{"formula": "Cs2PbSi", "sg": "Ibca", "xc": "HSE06", "volume [Å3/atom]": 44.0}
{"formula": "Y2Rh", "sg": "Fm-3m", "xc": "r²SCAN", "volume [Å3/atom]": 26.1}
{"formula": "Be5Si2N6", "sg": "Cm", "xc": "HSE06", "volume [Å3/atom]": 7.7}
{"formula": "CeTiO4", "sg": "I4_1/amd", "xc": "r2SCAN+U", "volume [Å3/atom]": 14.1}